Simulation summary

| Crystal | Symmetry | Case | Method | Remark | Result |
|---|---|---|---|---|---|
| surface formed by adsorbing HCl on bare rutile SnO<sub>2</sub>(110) at an areal density of 1.6 nm⁻² | - | removal of one surface atom as H2O(g), in-plane supercell area: 1.29 nm2 | RPBE//r²SCAN+rVV10 | not checked against measurements; an upper bound; sensitive to the slab's thickness | E<sub>removal</sub> (easiest site found, any ligands from the surface) 3.92 eV |
| Si<sub>2</sub>Ta | P6<sub>2</sub>22 | disorder due to antisite defects, degree of long-range order η = 0.90, 1 for perfect order, 0 for a random alloy | r²SCAN on PBEsol geometries | - | DOS at E<sub>F</sub> 0.33 states/(eV atom); E − E<sub>perfect</sub> per atom 0.132 eV per atom |
| freestanding Hf<sub>0.5</sub>Zr<sub>0.5</sub>O<sub>2</sub> membrane with (100) faces and 2 cation layers, derived from the antipolar orthorhombic Pbca polymorph | - | hkl relative to a 10.0 Å × 5.2 Å × 5.1 Å cell, alternating Hf and Zr cation planes, unpassivated | HSE06 on r²SCAN+rVV10 geometries | not checked against measurements; the k-mesh can miss a band edge | ionization energy averaged over both surfaces 8.22 eV; electron affinity averaged over both surfaces 2.90 eV; calculated E<sub>gap</sub> (counting any surface states) 5.32 eV |
| surface reaction CH<sub>3</sub>CH<sub>2</sub>OH_ads → CH<sub>3</sub>CHOH_ads + H_ads on Ir(111) with 11.6 × 10¹⁴ cm⁻² of preadsorbed F | - | periodic surface cell of 1.03 square nanometres | harmonic transition-state theory on r²SCAN+rVV10//rev-vdW-DF2 | the same calculation in rev-vdW-DF2 missed its lab check on clean surfaces' barriers | log10 of the forward rate constant in s⁻¹ at 200 °C 6.3; log10 of the forward rate constant in s⁻¹ at 300 °C 7.5; log10 of the forward rate constant in s⁻¹ at 400 °C 8.4; log10 k<sub>b</sub> (s⁻¹ per site, unit coverages) at 300 °C 5.9 |
| the aqueous cleavage of the Sn-O bond of Sn(OH)3-OSn(OH)3 (a cluster model of SnO2) by F⁻ | - | no further explicit waters, etchant at 1 mol/L, a path on which the metal first binds the new group | LC-ωPBE-D3(BJ)/SMD//B3LYP-D4 | this method missed its lab check; includes the metal's uptake of water; the metal may hold too few waters; with so few waters the separated reactants lie too high, so the etchant seems too reactive; forms with a further bridge, which can be much lower, were left out | G(reactant complex) − G(separated reactants) at 25 °C -43.7 kJ/mol; ΔG of the intermediate vs. separated reactants (bond intact, new ligand other than H2O on the metal, 25 °C) -109.4 kJ/mol; ΔG of TS2 vs. separated reactants (Sn–O cleavage, 25 °C) 2.3 kJ/mol; free energy of the product complex with respect to the isolated reactants at 25 °C -6.0 kJ/mol |
| HfO<sub>2</sub> | - | O primary knock-on atom (PKA), monoclinic baddeleyite structure, axes a < b < c, β = 99°, bonded to 3 Hf, 192-atom cell at 0 K, kicked along [-1 -0.35 0.36], 68° from pointing at a bonded neighbour, on a line that passes 0.8 Å from the Hf atom 3.5 Å ahead, one trajectory after a recoil of 35.7 eV | r²SCAN | not checked against measurements | trajectory's peak potential energy above that of the defect-free crystal 24.52 eV |
| SrRuO<sub>3</sub>/t-PbTiO<sub>3</sub> (P4mm)/SrRuO<sub>3</sub> (001) junction with SrO-terminated electrodes at zero bias (short circuit) | - | 13 cation planes thick, ending in TiO2, cubic perovskite SrRuO3 strained to fit the film, abrupt single-domain model, polarity named as it started | PBEsol with a finer k-mesh on r²SCAN+rVV10 geometries | the same calculation in HSE06 missed its lab check; the film lost most of its polarization as it relaxed; sensitive to spin; a band edge may be pinned at the Fermi level | electron barrier Φ<sub>e</sub> at the interface with negative bound polarization charge 0.79 eV; Schottky barrier for electrons Φ<sub>Bn</sub> (P toward the contact) 0.32 eV; p-type SBH (polarization away from the interface) 0.73 eV; hole Schottky barrier height with polarization pointing toward the interface 1.20 eV |
| amorphous InGaZnO4 | - | O atom (neighbours Ga at 1.91 Å (which has 5 O), In at 2.11 Å (5 O), In at 2.15 Å (6 O); 2.41 Å from the defect) at an O vacancy (charge 0; the missing O was bonded to 1 In and 3 Ga; nearest metals Ga at 1.8 Å, Ga at 2.3 Å, Ga at 2.3 Å, In at 2.4 Å and Ga at 3.6 Å), 1 eV broadening, energy scale calibrated to ZnO's measured peak | r²SCAN with half a core hole | such values missed their lab check; a learned potential made the glass; it may ionize in a larger cell | O K-edge XANES onset energy at σ = 0.25 Mb 531.20 eV; O K-edge XAS centroid (528–548 eV) 538.48 eV; oxygen K-edge absorption peak energy (1st of 5 peaks) 533.4 eV; E<sub>peak</sub> (O K-edge XAS, 2nd of 5 peaks) 535.7 eV; O K-edge absorption peak energy (3rd of 5 peaks) 538.3 eV; location of the 4th of 5 maxima in the O K-edge absorption cross-section 540.9 eV |
| clean (110) surface of molybdenum | - | MoCl5 adsorbed on a full inhibitor layer of trichloro(propyl)silane (bound by Si(nPr)Cl3 → SiC3H7* + 3 Cl*; 2.0 per nm²), 1.54 nm² supercell, gas pressure 10 Pa | transition-state theory on rev-vdW-DF2//r²SCAN+rVV10 | not checked against measurements; the inhibitors move aside, over an unknown barrier; with estimated vibrations | log₁₀ of the equilibrium fractional surface coverage of the undissociated molecule at 400 °C, reactions excluded -2.1 |
| IrH(PF3)4 adsorbed on Al/Ir-terminated IrAl(110) | - | - | rev-vdW-DF2 | - | ΔE<sub>ZPE</sub>,ads 0 eV; total net Bader charge summed over the adsorbate atoms -0.14 e; work-function difference between the surface with and without the adsorbate, one adsorbate per 1.79 nm² -0.15 eV; highest unscaled harmonic adsorbate frequency ω<sub>max</sub> 1911 cm-1 |
| bare W(110) | - | reaction Mo(C6H6)2 → C12H11Mo* + H* (by C-H scission) at a full inhibitor layer of (dimethylamino)trimethylsilane (bound by SiMe3(NMe2) → SiC5H14N* + ½ H2; 2.0 per nm²), 1.48 nm² cell, gas at 10 Pa | transition-state theory on rev-vdW-DF2//r²SCAN+rVV10 | not checked against measurements; a structure isn't fully relaxed; no path to this product was searched; the inhibitors move aside, over an unknown barrier; with estimated vibrations | base-10 logarithm of the per-site net rate in s⁻¹ at 150 °C, assuming no competing reactions -13.0; base-10 logarithm of the per-site net rate in s⁻¹ at 250 °C, assuming no competing reactions -10.7; base-10 logarithm of the per-site net rate in s⁻¹ at 350 °C, assuming no competing reactions -9.0 |
| SiH<sub>2</sub>Cl<sub>2</sub>* on Si-terminated HfSi(210) (cell axes b < c < a) | - | - | optB88-vdW//rev-vdW-DF2 | the same calculation in rev-vdW-DF2 missed its lab check on binding energies | ΔG<sub>ads</sub> (harmonic approximation, 200 °C, 10 Pa) -0.44 eV; ΔG<sub>ads</sub> (harmonic approximation, 300 °C, 10 Pa) -0.18 eV; ΔG<sub>ads</sub> (harmonic approximation, 400 °C, 10 Pa) 0.07 eV |